Simulation summary

According to r2SCAN+D3(BJ)-ATM+SOC, Ag2Se3 (space group R-3m) has an average DOS within approximately ±0.2 eV of the Fermi level of 0.468 states/eV per atom.

At the r2SCAN+D3(BJ) level, Cd₂SO₄ (space group P2/c, no. 13) shows a d_avg (Cd site to first-shell neighbours) of 2.310 Å.

At the r²SCAN level, TiWNi2Al4 (space group Pmm2) shows a D_calc of 6.865 g cm⁻³, an average nearest-neighbor distance of 2.538 Å, a unit cell dimension a of 2.783 Å, a b lattice parameter of 4.366 Å, a lattice constant c of 9.097 Å and an avg. NN distance at the W site (12 neighbors) of 2.766 Å.

At the GGA-PBEsol level, Sr2CuCrO3S (space group Pmmn) (spins parallel) shows a mean atomic volume of 14.3 Å3/atom.

According to HSE, silver disilicate (Ag₆Si₂O₇) (space group P2/c, no. 13) has a n(589 nm) of 2.336, a n(193 nm) of 2.016 and an optical extinction coefficient at a wavelength of 193 nm of 0.784.

According to PET-OMat-S (machine-learned potential), Zr₃VGa₂C₂ (space group P-3m1, no. 164) has a lowest optical phonon frequency at Γ (imaginary shown as negative) of 39.96 cm⁻¹.

According to GGA-PBEsol, LiIr₂AgO₆ (space group R3, no. 146) (-1% axial strain in the [11-20] direction) has a strain averaged over the two transverse directions of 0.438 %.

At the optB88-vdW level, V3Ta2Al (space group P4/mmm) shows an average DOS within approximately ±0.2 eV of the Fermi level of 0.985 states/eV per atom.